Computed values

| Compound | Space group | Functional | Result | experimental value |
|---|---|---|---|---|
| Cu3AsSe3S | Cm | r2SCAN meta-GGA | second-order elastic constant C11 112 GPa; second-order elastic constant C12 38.6 GPa; second-order elastic constant C13 58.8 GPa; second-order elastic constant C22 118 GPa; second-order elastic constant C23 60.3 GPa; second-order elastic constant C33 93.7 GPa | - |
| intermetallic Sr2Zn2In | C2/c | r2SCAN meta-GGA | second-order elastic constant C44 24.3 GPa; second-order elastic constant C55 28.5 GPa; second-order elastic constant C66 19.8 GPa; second-order elastic constant C15 -2.7 GPa; second-order elastic constant C25 2.1 GPa; second-order elastic constant C35 -2.1 GPa | - |
| lanthanum cobalt indium germanide La3CoIn3Ge2 | P-62m | r2SCAN meta-GGA | second-order elastic constant C11 112 GPa; second-order elastic constant C12 40.8 GPa; second-order elastic constant C13 47.0 GPa; second-order elastic constant C33 129 GPa; second-order elastic constant C44 61.0 GPa | - |
| sillenite bismuth silicon oxide | - | r2SCAN meta-GGA | second-order elastic constant C11 129 GPa; second-order elastic constant C12 30.6 GPa; second-order elastic constant C44 22.6 GPa | C11 = 129.8 GPa, C12 = 29.7 GPa (cubic, single crystal, 298 K), C44 = 24.7 GPa |
| calcium manganese nitride Ca2MnN3 | P-1 | r2SCAN meta-GGA | second-order elastic constant C44 76.3 GPa; second-order elastic constant C55 41.9 GPa; second-order elastic constant C66 45.9 GPa; second-order elastic constant C14 4.9 GPa; second-order elastic constant C15 1.8 GPa; second-order elastic constant C16 -5.4 GPa | - |
| double perovskite RuLa2LiO6 | - | r2SCAN meta-GGA | second-order elastic constant C11 206 GPa; second-order elastic constant C12 74.8 GPa; second-order elastic constant C13 85.2 GPa; second-order elastic constant C22 120 GPa; second-order elastic constant C23 68.2 GPa; second-order elastic constant C33 203 GPa | - |
| intermetallic Ca2MgAu2In3 | Cm | r2SCAN meta-GGA | second-order elastic constant C46 1.6 GPa | - |
| Ni6Pt5 | P1 | r2SCAN meta-GGA | second-order elastic constant C45 -3.8 GPa; second-order elastic constant C46 -4.6 GPa; second-order elastic constant C56 -11.6 GPa | - |
| barium zinc silicide Ba2Zn2Si | C2/m | r2SCAN meta-GGA | second-order elastic constant C46 0.2 GPa | - |
| intermetallic Ba8NiAgAu2 | P2/m | r2SCAN meta-GGA | second-order elastic constant C46 -0.6 GPa | - |
| intermetallic Ca2Pt4Zn3 | Cmce | r2SCAN meta-GGA | second-order elastic constant C44 48.7 GPa; second-order elastic constant C55 63.9 GPa; second-order elastic constant C66 23.7 GPa | - |
| yttrium silver manganese sulfide Y3Ag4MnS8 | C2/m | r2SCAN meta-GGA | second-order elastic constant C44 30.9 GPa; second-order elastic constant C55 9.2 GPa; second-order elastic constant C66 13.8 GPa; second-order elastic constant C15 4.3 GPa; second-order elastic constant C25 4.5 GPa; second-order elastic constant C35 20.5 GPa | - |
| BaSi (barium monosilicide) | Cmcm | r2SCAN meta-GGA | second-order elastic constant C11 71.1 GPa; second-order elastic constant C12 27.4 GPa; second-order elastic constant C13 16.7 GPa; second-order elastic constant C22 52.3 GPa; second-order elastic constant C23 14.4 GPa; second-order elastic constant C33 78.3 GPa | - |
| Sr2In2Bi2P | C2/m | r²SCAN+rVV10 | second-order elastic constant C11 86.9 GPa; second-order elastic constant C12 10.8 GPa; second-order elastic constant C13 22.3 GPa; second-order elastic constant C22 71.4 GPa; second-order elastic constant C23 28.6 GPa; second-order elastic constant C33 62.7 GPa | - |
| scandium iridium boride ScIrB4 | Pbam | r2SCAN meta-GGA | second-order elastic constant C44 94.0 GPa; second-order elastic constant C55 106 GPa; second-order elastic constant C66 204 GPa | - |
| Ni4Zn3Al | P4/mmm | r2SCAN meta-GGA | second-order elastic constant C11 244 GPa; second-order elastic constant C12 110 GPa; second-order elastic constant C13 161 GPa; second-order elastic constant C33 185 GPa; second-order elastic constant C44 125 GPa; second-order elastic constant C66 89.5 GPa | - |
| intermetallic MnRh3In2 | P-3m1 | r2SCAN meta-GGA | second-order elastic constant C11 290 GPa; second-order elastic constant C12 118 GPa; second-order elastic constant C13 111 GPa; second-order elastic constant C33 300 GPa; second-order elastic constant C44 71.5 GPa; second-order elastic constant C14 -19.6 GPa | - |
| BaSbF5 | Pbcm | r2SCAN meta-GGA | second-order elastic constant C44 27.7 GPa; second-order elastic constant C55 24.2 GPa; second-order elastic constant C66 11.3 GPa | - |
| yttrium copper silicide Y2Cu3Si | Pmm2 | r2SCAN meta-GGA | second-order elastic constant C11 88.4 GPa; second-order elastic constant C12 64.0 GPa; second-order elastic constant C13 80.9 GPa; second-order elastic constant C22 190 GPa; second-order elastic constant C23 74.6 GPa; second-order elastic constant C33 164 GPa | - |
| In2AsSe | P4/mmm | r2SCAN meta-GGA | second-order elastic constant C11 115 GPa; second-order elastic constant C12 49.2 GPa; second-order elastic constant C13 34.2 GPa; second-order elastic constant C33 139 GPa; second-order elastic constant C44 33.7 GPa; second-order elastic constant C66 43.7 GPa | - |
| La6C2N | C2/m | r²SCAN+rVV10 | second-order elastic constant C44 17.7 GPa; second-order elastic constant C55 29.9 GPa; second-order elastic constant C66 14.1 GPa; second-order elastic constant C15 4.4 GPa; second-order elastic constant C25 10.3 GPa; second-order elastic constant C35 11.3 GPa | - |
| NbS2Br2 | P-1 | r²SCAN+rVV10 | second-order elastic constant C24 -0.7 GPa; second-order elastic constant C25 -1.6 GPa; second-order elastic constant C26 11.6 GPa; second-order elastic constant C34 0.8 GPa; second-order elastic constant C35 0.0 GPa; second-order elastic constant C36 1.1 GPa | - |
| palladium indium phosphide Pd3InP | P1 | r2SCAN meta-GGA | second-order elastic constant C11 218 GPa; second-order elastic constant C12 78.9 GPa; second-order elastic constant C13 92.0 GPa; second-order elastic constant C22 122 GPa; second-order elastic constant C23 98.0 GPa; second-order elastic constant C33 163 GPa | - |
| dysprosium antimonide Dy4Sb3 | I-43d | r²SCAN+rVV10 | second-order elastic constant C11 138 GPa; second-order elastic constant C12 44.2 GPa; second-order elastic constant C44 29.7 GPa | - |